We ran rev-vdW-DF2 on Ti(N(CH3)2)3Cp adsorbed on Si-terminated C54-TiSi2(111) precovered with 3.3 N(CH3)2 per nm² (A = 1.82 nm²) and found that its longest Ti-N bond length within the adsorbate is 1.95 Å, its longest C-N bond length within the adsorbate is 1.46 Å, its longest Ti-C bond length within the adsorbate is 2.44 Å and its C-C bond length within the adsorbate is 1.42 Å.